Calculated properties

DFT-PBEsol run on orthorhombic Ga₂AsCl (space group Pmn2₁) (remark: doubtful) finished: ε(0) = 17.3
DFT-PBE run on B1 LiH finished: ε(0) = 14.7 [lab value: static permittivity = 13.2 (298 K, lithium-6 isotope)]